Simulation summary

Formula  Case  Method  Remark  per-cell infrared absorption intensity for light polarized normal to the surface [km/mol]
alpha-cristobalite SiO2 (101) surface carrying 4.9 × 10¹⁴ single silanols/cm²  band of the Si-O stretch of OH bonded to Hf and Si (one mode per cell) at the reacting site after the step O-H* + HfCl4 → O-HfCl3* + HCl, A_cell = 1.6 nm²  DFT-PBEsol  not checked against measurements; the product may have lower forms; less sure, as it couples to atoms that were held  27